Calculated properties

| crystal | symmetry | case | theory | remark | result |
|---|---|---|---|---|---|
| Ni2SnO4 | #227 | - | r2SCAN+rVV10 | not the ground state | volume per atom 11.0 Å³/atom |
| SnGeO3 | #160 | - | HSE06 hybrid DFT | doubtful: it includes the strain energy of another functional's geometry | formation energy per atom -1.27 eV/atom |
| CsRbSbF5 | #38 | - | r2SCAN meta-GGA | - | a 6.966 angstrom; cell length b 6.557 angstrom; unit cell dimension c 14.16 angstrom; ρ_calc 4.468 g/cm3; nearest-neighbor distance averaged over all atoms 2.273 angstrom; minimum first-shell coordination distance d_min of Rb 2.801 angstrom |
| SrHOBr | #186 | cell parameters taken from SrHOCl | DFT (PBEsol) | - | static dielectric constant κ 6.4 |